Calculated properties

r²SCAN+rVV10//rev-vdW-DF2 gives the reaction SiHOCH3* → CH3O* + SiH* on Si-terminated NbSi2(10-12) (remark: the same calculation in rev-vdW-DF2 missed its lab check; the surface itself rearranges) an activation barrier from the adsorbed reactant of 0.26 eV.
optB88-vdW//rev-vdW-DF2 predicts that the decomposition of surface-bound RhCl(CO) to surface-bound Rh(CO) and chlorine adatom on Rh(111) (remark: the same calculation in rev-vdW-DF2 missed its lab check) has an activation barrier from the adsorbed reactant of 0.45 eV.
RPBE//rev-vdW-DF2 gives the reaction MoOCl4* → MoOCl3* + Cl* on Mo(110) precovered with 10.7 Si per nm² (1.12 nm² cell) (remark: the surface itself rearranges; an adsorbed state may be short-lived; it may split as it lands; a ligand has nearly left the adsorbed molecule) an activation barrier from the adsorbed reactant of 0.28 eV.
RPBE//rev-vdW-DF2 predicts that the breakup of surface-bound CCC into adsorbed C2 and a C adatom on the ruthenium/silicon-terminated (110) face of RuSi with the CsCl crystal structure (remark: the barrier may be too low, as DFT didn't follow the whole path) has an activation barrier from the adsorbed reactant of 1.78 eV.